First-principles data

PBEsol run on Cs2TaF2Br4 (space group C2/m), (110) surface, 18.3 Å film finished: surface energy γ = 0.1 J m⁻²
rSCAN run on cubic Mg2Ge(110) surface, 13.5 Å film (remark: doubtful: it includes the strain energy of another functional's geometry) finished: surface energy γ = 0.8 J m⁻²
PBEsol run on scheelite-type KTcO4(001) surface, 12.6 Å film finished: surface energy γ = 0.1 J m⁻²
PBEsol run on V2TaNb2C5 (space group C2/m), (100) surface, 13.3 Å film finished: surface energy γ = 3.3 J m⁻²
HSE06 run on Au1 Bi2 Cu3 Sn2(11-20) surface (space group P3m1, no. 156), 8.6 Å film (remark: doubtful: it includes the strain energy of another functional's geometry) finished: surface energy γ = 0.7 J m⁻²
WC run on Cd6 S5 Te1(100) surface (space group C2, no. 5), 12.6 Å film (remark: doubtful: it includes the strain energy of another functional's geometry) finished: surface energy γ = 0.5 J m⁻²
HSE03 run on Hf5Te4 (space group I4/m), (110) surface, 22.5 Å film (remark: doubtful: it includes the strain energy of another functional's geometry) finished: surface energy γ = 0.5 J m⁻²
vdW-DF-cx run on Co5 V1(100) surface (space group Cmmm, no. 65), 8.7 Å film (remark: doubtful: it includes the strain energy of another functional's geometry) finished: surface energy γ = 3.4 J m⁻²
PBEsol run on Ba1 F4 Mg1(010) surface (space group Cmc21, no. 36), 14.6 Å film finished: surface energy γ = 0.3 J m⁻²
EAM (force field) run on Au7 Pd5(100) surface (space group C2/m, no. 12), 12.8 Å film finished: surface energy γ = 1.3 J m⁻²
PBEsol run on Ag1 Au2 Zn1(11-20) surface (space group R-3m, no. 166), 7.2 Å film finished: surface energy γ = 1.2 J m⁻²
r2SCAN run on BaRh2Zn2 (space group I4/mmm), (100) surface, 6.7 Å film finished: surface energy γ = 1.1 J m⁻²